orthorhombic Al7 Ru1 [Cmmm]
functional: GGA-PBEsol
density of states within about 0.2 eV of the Fermi energy: 0.467 states/eV per atom
G_VRH: 40.23 GPa
E_Hill: 108.2 GPa
ν_H: 0.345
polycrystalline P-wave velocity: 6.516 km s⁻¹
S-wave velocity of the polycrystalline material: 3.171 km s⁻¹

ZrRhPdAg [Pmmm]
functional: PET-MAD-S 1.6 (machine-learned potential)
ΔH_f: -0.56 eV atom⁻¹

rhombohedral Mg1 O6 Sn2 Zn1 [R3]
functional: r²SCAN
remark: without LO-TO splitting
top zone-centre optical mode: 636 1/cm

Hg2MgZn3S6 [Cm]
functional: r²SCAN
cell volume per atom: 22.1 A^3/atom